Computed values

| Compound | Symmetry | Theory | Result |
|---|---|---|---|
| niobium oxytrifluoride | P-1 | r2SCAN+rVV10 | number of 4d electrons per niobium atom in filled states 2.3; mean energy of the filled niobium 4d states measured from the valence band edge -3.33 eV; number of 2p electrons per oxygen atom in filled states 4.7; mean energy of the filled oxygen 2p states measured from the valence band edge -1.57 eV; number of 2p electrons per fluorine atom in filled states 5.5; mean energy of the filled fluorine 2p states measured from the valence band edge -2.23 eV |
| ZnCuCaSi2 | I-4m2 | r2SCAN | ħω_p 4.94 eV; rms band velocity at the Fermi level 8.82 ×10⁵ m/s; resistivity–mean free path product (ρλ) 18.3 ×10⁻¹⁶ Ω m²; lowest plasma frequency ω_p 4.43 eV; max. plasma freq. 5.18 eV; product of resistivity and electron mean free path along the most favourable axis 17.3 ×10⁻¹⁶ Ω m² |
| Mg3Si2 | C2/c | r2SCAN | reflectivity (450 nm) 65 %; reflectivity (550 nm) 61 %; reflectivity (633 nm) 56 %; reflectivity (650 nm) 55 % |
| In8Cu4Ca | I4/mmm | r2SCAN | mean atoms-in-molecules (AIM) basin volume for Ca 15.1 Å^3; mean atoms-in-molecules (AIM) basin volume for Cu 16.0 Å^3; mean atoms-in-molecules (AIM) basin volume for In 22.7 Å^3 |
| GaZr2Hf | P4/mmm | r2SCAN | DOS at E_F with SOC 0.72 per eV per atom |
| Sn8Sr | I4/mmm | r2SCAN | interband part of Im ε(ω) at a photon energy of 0.5 eV 130; interband part of Im ε(ω) at a photon energy of 0.75 eV 97; interband part of Im ε(ω) at a photon energy of 1 eV 76; interband part of Im ε(ω) at a photon energy of 1.25 eV 51; interband part of Im ε(ω) at a photon energy of 1.5 eV 43; interband part of Im ε(ω) at a photon energy of 2 eV 34 |
| C8H5NiS3Se2 | P21 | HSE06 | max abs(m) in Ni atomic spheres 0.63 μ_B |
| MgFeTiO4 | P41 | r2SCAN+U | mean atoms-in-molecules (AIM) basin volume for Mg 4.5 Å^3; mean atoms-in-molecules (AIM) basin volume for Fe 9.1 Å^3; mean atoms-in-molecules (AIM) basin volume for Ti 8.2 Å^3; mean atoms-in-molecules (AIM) basin volume for O 13.5 Å^3 |